{"compound": "perovskite SrTiO3", "system": "(001) film clamped to the lattice of SrNbO3, space group Ima2", "method": "DFT (PBEsol)", "remark": "not checked against measurements", "lowest Γ-point optical phonon frequency (20-atom cell, no LO-TO splitting) [cm^-1]": 65, "Gamma-point frequency of the top optical branch (20-atom cell, nonanalytic term omitted) [cm^-1]": 802}